First-principles data

| compound | space group | system | theory | remark | result |
|---|---|---|---|---|---|
| 180° domain wall on the (110) plane of Pca2_1 Zr0.75Hf0.25O2 | - | with the tetragonal pattern kept and the polar layers shifted by half a cell, cations ordered with one Hf in each 12-atom cell | DFT (PBEsol) | not checked against measurements; the cell's two walls differ | σDW 347.3 mJ/m²; wall-migration barrier for the entire wall advancing one step, each O staying in its own cation tetrahedron 23.0 mJ/m² |
| α-cristobalite SiO2(101) with 4.9 single silanols per nm² | - | Si atom (in Cl2Si; bonded to 2 Cl, and to 2 O of the surface) of the adsorbed product of the step O-H* + O-SiCl3* → (O)2SiCl2* + HCl (earlier: SiCl4 binds at O-H and loses Cl as HCl), coverage 0.61 per nm² | PBEsol ΔSCF on r2SCAN+rVV10 geometries | its lab check passed, but had no case like this; the product may have lower forms | Si 2p3/2 core ionization energy (relative to the vacuum level of the surface with no adsorbate, calibrated using one experimental peak) 109.40 eV; ΔBE(Si 2p3/2) vs. the substrate peak 1.00 eV |
| TiN(111) where the next N layer is entirely NH | - | reaction N-TiBr3* + NH3 → N-TiBr2(NH2)* + HBr (co-reactant's ligand exchange; following N-H* + TiBr4 → N-TiBr3* + HBr; the grafted Ti is bonded to one N and two NH of the surface), 0.93 nm² cell | transition-state theory on RPBE//r2SCAN+rVV10 | r2SCAN+rVV10 missed its lab check on barriers; a higher saddle may lie on the way; a lower path may exist | log k (base 10, s⁻¹) referenced to the adsorbed state, T = 300 °C -0.5; log k (base 10, s⁻¹) referenced to the adsorbed state, T = 400 °C 1.4 |
| Ni3Si | Pm-3m | Pt impurity, rich limits set by the pure elements or spontaneous vacancies, ignoring other compounds | optB86b-vdW on r2SCAN geometries | not checked against measurements | activation energy for interstitial diffusion at equilibrium under Ni-rich conditions, referenced to the most stable site 4.49 eV; activation energy for interstitial diffusion at equilibrium under Si-rich conditions, referenced to the most stable site 5.09 eV |
| (0001) face of beta-Si3N4 carrying 6.0 NH2 sites and 6.0 NH sites per nm² | - | band of the wag of NH2 bonded to Hf (2 modes per cell) at the reacting site before the step N-H* + N-Hf(NH2)3* → (N)2Hf(NH2)2* + NH3 (earlier: HfCl4 binds at N-H and loses Cl as HCl, then NH3 replaces the grafted group's Cl with NH2, releasing HCl (three times)), 1.5 nm² cell | DFT (PBEsol) | such values missed their lab check in r2SCAN+rVV10; less sure, as it couples to atoms that were held | harmonic band position averaged over modes with intensities as weights 472 1/cm |
| hexagonal La2O3 | P-3m1 | Cu on La's site, net spin 1 μB at charge +1 and 0 μB at charge 0 | HSE06 hybrid DFT | it has rearranged away from the named sites; the same atoms are lower as another defect; the host itself traps this carrier about as well | trap level Et − Ev (+/0) 0.66 eV; trap depth Ec − Et (+/0) 4.58 eV |
| amorphous mixed oxide of indium, gallium and zinc in the atomic proportions 5:1:3 | - | O atom (bonded to 4 In; 3.99 Å from the defect) at interstitial H (charge -1; as a hydroxyl; nearest metals Zn at 2.6 Å, Zn at 2.6 Å, In at 2.6 Å, In at 2.6 Å and Ga at 2.7 Å) | r2SCAN meta-GGA | not checked against measurements; a learned potential made the glass; metals trap two of the electrons, and in HSE06 such forms are almost never as stable as charge +1; includes a lasting rearrangement of the glass; without the cell's charged background, about 0.2 eV higher per unit of positive charge; with the core hole its sign may differ | initial-state O 1s core-level shift (CLS) from the mean O binding energy in the defect-free film 0.25 eV; initial-state oxygen 1s core-electron binding energy minus that of the same atom without the defect -0.01 eV |
| rocksalt ZnO with 1 Zn replaced by Be in a supercell of 16 formula units | - | stress-free, space group R3m, pseudocubic axes a ≤ b ≤ c | DFT (PBEsol) | the same calculation in PBEsol on the r2SCAN+rVV10 structure missed its lab check; the gap is narrow, which makes responses unsure | optical relative permittivity parallel to a 5.25; bb component of the electronic dielectric tensor 5.25; optical-frequency dielectric constant for E ∥ c 5.25 |
| Sn4Ni3 | C2/m | Ni3Sn4-type structure, axes b < c < a, β = 105°, in shear on (100) along [010], other stresses relaxed | RPBE | not checked against measurements | engineering shear strain at peak shear stress 23.3 % |
| Ag on Zr's site in amorphous ZrB2 | - | mean over sites | r2SCAN meta-GGA | not checked against measurements; a learned potential made the glass | E_sub with μ_Ag and μ_Zr set to the bulk elements 3.15 eV |
| Mg-decorated Σ5 (310)[001] symmetric tilt GB in face-centred cubic Al | - | substituting for Al, 3.96 solute atoms per nm² | r2SCAN + Landauer transport | this method missed its lab check on pure metals' clean boundaries; may not be converged | added area-specific resistance vs. the undoped boundary 0.115 fΩ m²; area-normalized resistance 0.460 fΩ m²; R̄ 39.8 %; specific Landauer conductance (per unit area) 0.8654 ×10¹⁵ S/m² |
| low-density a-InGaZnO4 model with ρ = 4.75 g·cm⁻³ | - | O atom (neighbours In at 2.05 Å (which has 3 O), In at 2.05 Å (5 O), In at 2.08 Å (4 O); 4.12 Å from the defect) at an O vacancy holding one H (charge 0; as H on metal; the missing O was bonded to 2 In and 1 Zn; nearest metals In at 2.1 Å, Zn at 2.5 Å, In at 2.5 Å, Zn at 2.6 Å and Zn at 3.7 Å) | r2SCAN meta-GGA | a learned potential made the glass; this form is never the stable one in HSE06 | s-projected atomic spin population (PAW sphere) 0.007 electrons; p-orbital spin population in the atom's PAW sphere 0.063 electrons |
| vacant O site near the interface of orthorhombic-phase HfO2(100) on amorphous SiO2 | - | 0.4 Å into the orthorhombic HfO2 from interface 2, at a site bonded to 2 Hf | HSE06 hybrid DFT | one site in one model; a metastable level; this method missed its lab check | frozen-geometry +1 → 0 transition level above the valence-band top of orthorhombic HfO2 5.70 eV; E_rel (q: +1 → 0, after the vertical transition) 1.11 eV; frozen-geometry 0 → +1 transition level above the valence-band top of orthorhombic HfO2 3.41 eV; E_rel (q: 0 → +1, after the vertical transition) 1.17 eV; 1D configuration coordinate offset ΔQ, charge states +1/0 4.5 amu^½ Å |
| SiO2 on strained Si0.75Ge0.25(110), lattice-matched in-plane to Si | - | Si dangling bond (backed by three Si, a centre of the Pb family) near the interface, 0.9 Å into the Si0.75Ge0.25 from interface 1, total charge 0, reaction: Si-H + H′2 → Si-H′ + HH′ | HISS | one path at one site in one model; the same calculation in HSE06 missed its lab check | IS energy vs. isolated neutral passivated site + H2(g) 0.08 eV; ETS − [E(neutral passivated site) + E(H2, gas)] 2.90 eV; FS energy vs. lone neutral passivated center and H2(g) 0.09 eV |
| VC | Fm-3m | O migration by the interstitial mechanism, at rest O takes a site of C and pushes that atom out | r2SCAN+rVV10 on rescaled r2SCAN geometries | not checked against measurements; run without spin, though r2SCAN would give the crystal moments; a lower path may have been missed | migration barrier for 3D diffusion without ZPE correction 3.91 eV; activation energy for three-dimensional migration including r2SCAN zero-point energy 3.92 eV |
| Al-site-doped AlN (P63mc, [Sn]/([Sn]+[Al]) = 2.78%, N_Sn = 1.3×10²¹ cm⁻³) | - | periodic array of neutral dopants, at the undoped r2SCAN lattice, no spin-orbit coupling | TASK on r2SCAN geometries | not checked against measurements | mean energy of the majority-spin Sn p level in the conduction band (above the valence band edge) 6.08 eV; bottom of the majority-spin Sn p level in the conduction band (above the valence band edge) 5.89 eV; top of the majority-spin Sn p level in the conduction band (above the valence band edge) 6.24 eV; filling of the majority-spin Sn p level in the conduction band 0.0 %; share on Sn of the majority-spin Sn p level in the conduction band 38 % |
| ZrSiO4 | I4_1/amd | oxygen vacancy, net spin 1 μB at charge +1 and 0 μB at charge 0 | HISS | one charge is never the lowest (negative U); such values missed their lab check | emission linewidth at 0 K for electron capture by the +1 charge state 0.62 eV; free-to-bound emission linewidth at 0 K (hole capture in charge state 0) 0.65 eV |
| amorphous mixed oxide of indium, gallium and zinc in the atomic proportions 3:1:1 | - | O atom (bonded to 3 In and 1 Zn at 1.95 to 2.32 Å), defect-free, quenched sample 5 | HSE06 on r2SCAN geometries | such values missed their lab check; a learned potential made the glass | C_Q (e²qQ/h) of ¹⁷O 2.83 MHz |
| an O vacancy with added N near the interface of amorphous Al2O3 on bixbyite In2O3(001) | - | 7.3 Å into the bixbyite In2O3 from interface 1 | HISS | one site in one model; the defect moves or rebonds away from this site; an unsure charge correction; not checked against measurements | E_bind referenced to a free N atom (Fermi energy at the VBM of bixbyite-phase In2O3, positive if favorable) 6.37 eV; N binding energy Eb (free-atom reference, positive if bound, EF at bixbyite In2O3 midgap) 1.85 eV |
| wurtzite GaN | - | complex of cadmium on the gallium site and manganese on the gallium site, in its lowest form at each charge | HSE06 hybrid DFT | not checked against measurements | change in defect formation energy at -1.5% volumetric strain under hydrostatic deformation, charge state -1, Fermi level at the VBM 183 meV; change in defect formation energy at +1.5% volumetric strain under hydrostatic deformation, charge state -1, Fermi level at the VBM -180 meV; E_form(ε_biax = -2%) − E_form(ε_biax = 0), (001) plane, q = -1, EF = EV 334 meV; E_form(ε_biax = +2%) − E_form(ε_biax = 0), (001) plane, q = -1, EF = EV -551 meV; strain-induced shift in formation energy for the lowest-energy defect orientation, uniaxial stress along [100], -1% strain, q = -1, EF = E_VBM 14 meV; strain-induced shift in formation energy for the lowest-energy defect orientation, uniaxial stress along [100], +1% strain, q = -1, EF = E_VBM -120 meV |
| amorphous indium-zinc oxide (1:5 In:Zn) | - | O atom (bonded to 4 Zn; 3.44 Å from the defect) at an O vacancy (charge 0; the missing O was bonded to 1 In and 3 Zn; nearest metals In at 2.1 Å, Zn at 2.2 Å, Zn at 2.5 Å, Zn at 2.7 Å and Zn at 3.1 Å) | r2SCAN meta-GGA | not checked against measurements; a learned potential made the glass; it may ionize in a larger cell; with the core hole its sign may differ | initial-state O 1s core-level shift (CLS) from the mean O binding energy in the defect-free film -0.06 eV; initial-state oxygen 1s core-electron binding energy minus that of the same atom without the defect 0.07 eV |
| Sn on Ga's site with added H near the interface of amorphous SiO2 on β-Ga2O3(-201) | - | 2.6 Å into the β-Ga2O3 from interface 1 | HISS | one site in one model; not checked against measurements | passivation reaction energy (negative if exothermic) exchanging atoms with H2 molecules (Fermi level at mid-gap of β-Ga2O3) -0.71 eV |
| the reaction HCHO* → CH2* + O* on Ir(111) precovered with 2.5 Me-amd per nm² | - | 1.61 nm² cell, Me-amd: N,N'-dimethylacetamidinate | RPBE//rev-vdW-DF2 | - | forward barrier Ea,fwd, referenced to the adsorbed reactant 1.11 eV; activation barrier for the back reaction starting from separately adsorbed products 1.13 eV |
| oxygen adatom on Si-terminated Mo3Si(110) bearing 14.8 preadsorbed Si atoms per square nanometre | - | 1.35 nm² cell | RPBE//rev-vdW-DF2 | the same calculation in rev-vdW-DF2 missed its lab check on clean surfaces; the surface itself rearranges; the layer has a lower arrangement that the search missed | formation energy with H2O(g) and H2(g) as reference states -1.21 eV; coverage-induced change in adsorption energy from the clean surface (positive if weaker) -0.96 eV |
| amorphous mixed oxide of indium, gallium and zinc in the atomic proportions 1:1:2 | - | O atom (bonded to 2 In and 2 Zn; 2.94 Å from the defect) at an O vacancy holding two H (charge 0; as two H on metals; the missing O was bonded to 2 In and 2 Zn; nearest metals Zn at 1.8 Å, In at 2.2 Å, In at 2.4 Å, Zn at 2.6 Å and Ga at 3.3 Å) | r2SCAN meta-GGA | not checked against measurements; a learned potential made the glass; with the core hole its sign may differ | initial-state O 1s core-level shift (CLS) from the mean O binding energy in the defect-free film -0.01 eV; initial-state oxygen 1s core-electron binding energy minus that of the same atom without the defect -0.06 eV |
| pristine anatase TiO2(101) | - | surface Ti atom (bonded to 5 O, and to O of the adsorbate; 0.7 Å below the adsorbate-free surface's top heavy atom) beside intact adsorbed hexafluoroacetylacetone (enol), coverage 0.86 per nm² | r2SCAN ΔSCF on r2SCAN+rVV10 geometries | its lab check passed, but had no case like this; at best metastable, as a reacted form is lower; less sure for a transition metal in a compound | Ti 2p3/2 XPS shift due to initial-state effects, measured from the substrate's own peak 0.00 eV |
| interstitial molecular O2 in amorphous In-Ga-Zn-O with In:Ga:Zn of 3:2:1 | - | - | r2SCAN meta-GGA | a learned potential made the glass; not checked against measurements; it may sooner change its charge at most sites; a lower hop is often missed; one hop doesn't show how mobile it is; the sites that gave a value needn't be typical | spread (1σ) over sites adjacent to voids in the lowest barrier for an elementary O2 diffusion step at charge 0 0.19 eV |
| C replacing O, plus added F, near the interface of an amorphous Al2O3 layer on amorphous InGaZnO4 | - | 2.8 Å into the amorphous InGaZnO4 from interface 1 | r2SCAN meta-GGA | one site in one model; shallow levels aren't counted; includes a wider rearrangement of the stack | lowest-formation-energy charge state across the whole amorphous InGaZnO4 band gap 5 e |
| W | Im-3m | Sb randomly substituted for W, 12.0 per 100 lattice sites | DFT (PBEsol) | - | RMS atomic displacement from lattice sites 0.08 Å; greatest principal strain in any simulation cell with respect to the perfect crystal of equal volume, uncertain by ≤2 points 0.2 % |
| Si(100)-(2×1), with one F on each dimer atom | - | C atom (bonded to H, 2 C and O) of intact adsorbed AlMe2(OiPr), coverage 0.85 per nm² | PBEsol ΔSCF on r2SCAN+rVV10 geometries | its lab check passed, but had no case like this; at best metastable, as a reacted form is lower; less sure, as electrons probably drifted into a level that the hole pulls down | C 1s core ionization energy (relative to the vacuum level of the surface with no adsorbate, calibrated using one experimental peak) 292.77 eV |
| the reaction Rh(CH2CHCH2)(CO)2* → Rh(CH2CHCH)(CO)2* + H* on Si-terminated MnP-type RhSi(011) (axes b < a < c) precovered with 7.6 Cl per nm² | - | 1.58 nm² cell | rev-vdW-DF2 | this method missed its lab check on clean surfaces' barriers; the layer rearranges into a higher form than its reference, and a lower one may exist; the barrier may be too low, as DFT didn't follow the whole path | forward barrier Ea,fwd, referenced to the adsorbed reactant 1.09 eV; saddle-point energy with respect to the gaseous reactant -0.15 eV; TS energy shift, covered minus clean surface, gas-referenced 1.29 eV |
| ferroelectric orthorhombic HfO2 | - | complex of carbon on the oxygen site and silicon on the hafnium site, charge +2, at a 4-fold site of O, C1 symmetry, local vibrational mode: the 3rd highest of 3, shared by the defect's C and Si | PBEsol at r2SCAN's lattice | its lab check passed, but had no case like this; the structure may be metastable in r2SCAN | ω_harm (96-site cell, 1 k-point) 831 1/cm |